DFT results

- NaCl [Fm-3m, No. 225], in tension along [110], other stresses relaxed: DFT-r2SCAN elastic modulus E in the small-strain limit 41 GPa
- fluorinated rutile GeO2(110), with 5.6 terminal F and 5.6 bridging F per nm², etch step *GeF2 + *O + HF(g) + HF(g) → *GeF2-F + *O-H + HF(g) (HF splitting its H-F bond over GeF2 and O, with a second HF as the proton's relay), at a site with one Ge that starts bonded to O at 1.84, O at 1.84, O at 1.86, O at 1.86, F at 1.92 and F at 1.92 Å, 1.07 nm² cell: HSE06-D3(BJ)//r2SCAN+rVV10 (remark: not checked against measurements; sensitive to the slab's thickness) E_coads (both molecules before reaction, negative when bound) -0.65 eV
- InCl2(H2O)–OIn(OH)2(H2O) + H2O (aqueous In–O cleavage, In2O3 cluster model), 3 further explicit waters, in pure water, hydrolysis: r2SCAN-D4/SMD//B3LYP-D4 (remark: this method missed its lab check; the change with temperature is unreliable; the metal has fewer neighbors than in many solids, so may react far more easily than its film; the metal may hold too few waters; ωB97M-V's barriers on metals are below measured ones; forms with a further bridge, which can be much lower, were left out) log10 of the reaction rate per bond in 1/s from the Eyring equation for pure water at 80 °C 7.6, log10 of the reaction rate per bond in 1/s from the Eyring equation for pure water at 160 °C 8.7
- antipolar orthorhombic (Pbca) Hf0.5Zr0.5O2 with Sr on 6.25% of the cation sites and compensating vacancies on 3.12% of the O sites, clamped to the polar phase's (001) plane at +2% biaxial strain, in its own lowest orientation, one quasi-random Hf15Zr15Sr2O62 cell: DFT-r2SCAN (remark: not checked against measurements) relative energy with respect to the ferroelectric Pca2_1 film -32.2 meV per formula unit
- cubic zinc-blende ZnO with 25% of the cations substituted by Li and 25% by Al, stress-free, one quasi-random Zn24Li12Al12O48 cell: HSE06 on r2SCAN+rVV10 geometries (remark: not checked against measurements) ΔEv relative to wurtzite (anion alignment) -0.22 eV, ΔCBM vs. wurtzite, anion alignment -0.03 eV
- bare m-ZrO2(-111) surface, Cl atom (bonded to 3 Zr of the surface) of the adsorbed product of the step SiCl3* → SiCl2* + Cl* (earlier: Si2Cl6 dissociates at its bond to SiCl3; SiCl3 = trichlorosilyl), coverage 0.75 per nm²: PBEsol ΔSCF on r2SCAN+rVV10 geometries (remark: not checked against measurements; the product may have lower forms) Cl 2p3/2 binding energy shift relative to Cl bonded to Si in gas-phase Si2Cl6 -2.15 eV
- 3.7 Cl/nm² adsorbed on the initially bare 4H-SiC (11-20) surface, removal of one surface atom as SiCl(g), 1.07 nm² cell: HSE06//r2SCAN+rVV10 (remark: not checked against measurements; an upper bound) energy of removal at the most favourable site found, using surface ligands where any are needed 4.94 eV
- monoclinic Ga2O3, V_Ga–Be_Ga center, charge -1, spin 1/2, on the Ga site with 4 O at a mean 1.84 Å and the Ga site with 6 O at a mean 2.00 Å, about C1 symmetry, nucleus: Be with 3 O at 1.54 to 1.61 Å, part of the defect, 4.51 Å from the atom with the most spin: DFT-HSE06 (remark: this charge is never the stable one; the ground state is unsure) ⁹Be hyperfine tensor principal value of least absolute size 0.21 MHz, principal ⁹Be hyperfine coupling of middle magnitude 0.21 MHz, largest in absolute value of the three ⁹Be principal hyperfine couplings -0.36 MHz